Computed values

Calculations on strontium sulphate (I4_1/a, No. 88) with an optimally tuned hybrid (PBE-based, with a spin-orbit correction) yield a calculated E_g^dir − E_g (optimally tuned hybrid) of 0.20 eV.

With r2SCAN, we obtain for SmHgIn6 (P4/mmm) a crystallographic density D_x of 8.46 g/cc and an electronic density of states at the Fermi level N(E_F) of 0.391 per eV per atom.